r2SCAN gives tetragonal Ti₂TaSi₂ in No. 127 a magnetic moment per atom of 0.0 Bohr magnetons per atom. r2SCAN+rVV10 gives half-Heusler ScPdSb a relative energy of the PbFCl-type structure of 124 meV/atom. r2SCAN+DMFT at 600 K, paramagnetic predicts that tetragonal SrNb₄O₆ in No. 123 has a ratio of the DMFT effective mass to the band mass of 1.12, a γ per formula unit (DMFT) of 7.2 mJ/(mol K²), a DMFT instantaneous local magnetic moment of 1.557 μ_B, a DMFT persistent local moment of 0.12 μ_B and a DMFT-calculated electronic gap of the paramagnet of 0.0 eV. HSE06 predicts that Tl2Sr2O5 in Ima2 has a calculated minimum direct energy gap of 0.36 eV and a calculated electronic band gap Eg with SOC included of 0.34 eV.